[PBEsol] Sn occupying Si sites at the (131) twin plane in C54 TiSi2, 1.37 solute atoms per nm², with a the shortest axis and c the longest (remark: not checked against measurements): segregation energy from the same sort of site in bulk TiSi2 (negative if bound) (most stable site) = -0.15 eV